1. diamond cubic Si in Fd-3m, No. 227, chromium–indium defect pair (Cr_i–In_Si), charge +1, spin 2, about Cs symmetry, nucleus: Si with 4 Si at 2.33 to 2.41 Å and 1 Cr at 2.56 Å, 2.56 Å from the atom with the most spin: DD-PBE0 on HSE06 geometries (remark: the isotropic part lacks core polarization) isotropic HFCC of ²⁹Si 7.62 MHz, ²⁹Si dipolar hyperfine coupling T (A∥ = a_iso + 2T) 0.82 MHz